Formula & Symmetry & Case & Functional & Remark & Formation energy [eV] \\
\hline
KBC$_{4}$N$_{4}$ & I4$_{1}$/a & neutral C-site vacancy, 40-atom simulation cell, with respect to the elemental phases & SOGGA11 & doubtful: it includes the strain energy of another functional's geometry & 2.33 \\